Computed values

At the DFT-PBEsol level, an Al substitutional on In in ordered InSb0.5As0.5 [P-4m2, #115] (1 in 16) shows a substitutional energy of -0.21 eV.

At the DFT-PBEsol level, a (0001) film of TaGe2 (about 9 Å thick, with As for the outermost Ge) shows an avg. NN distance rNN of 2.637 Å, a height difference Δz between the highest and lowest atoms of 7.120 Å and a nearest-neighbour separation between a substitutional atom and the host film of 2.745 Å.

According to rVV10, a 2D slab of HfTaSe2Te2 [Pm, #6] (3 layers) (remark: doubtful) has an electron work function of 4.81 eV.

At the DFT-PBE level, a Sc substitutional on Hf in ordered Hf0.5Zr0.5 [R-3m, #166] (25% Sc) shows a cell parameter a of 3.189 Å, a cell parameter along the c axis of 15.64 Å, an average nearest-neighbor distance at the 12-coordinate dopant site of 3.191 Å and a volume change per atom of 0.350 %.

At the PBEsol+SOC level, a sheet of Al3GaP2Br2 (remark: doubtful) shows an electron work function of 4.68 eV.

According to DFT-PBEsol, the (100) facet of HInO2 [Pmn21, #31] (9.9 Å film) has a surface energy γ of 1.24 J m⁻².

At the HSE06@PBE level, the (010) surface of Ga2AlPAs2 [Imm2] (18.0 Å film) shows a calculated smallest valence-to-conduction band gap at the same k-point of 2.028 eV.

At the PBE+D3(BJ) level, a 2D slab of TiS2 (titanium sulfide) [P63/mmc, #194] (1 layer) shows a VBM depth below vacuum of 6.77 eV.